Computed values

Formula	Symmetry	Functional	Cell volume per atom [Å3/atom]
ScTiFe2	Fm-3m	r²SCAN	15.2
Rb2Zn2W3O12	R3	r²SCAN	16.7
LiRaSeF	P4/nmm	r2SCAN+rVV10	22.6
Gd2Pt12B5	P1	r²SCAN	14.7
MgSiN2	R-3m	r²SCAN	8.4
BaMnO2	P3_121	r2SCAN+U	17.5
SmBi4	P4/nbm	r2SCAN+rVV10	32.8
FeTlAs	Pmm2	r2SCAN+rVV10	21.4